First-principles data

At the PET-OMat-S (machine-learned potential) level, Au3CuPd2SbSi3 (Pm) (remark: doubtful: the cell and its end members may not have kept one structure) shows an enthalpy of mixing ΔH_mix from the P2/m end members Pd2Au3Cu2Si3 and Pd2Au3Sb2Si3 of 12.48 meV atom⁻¹.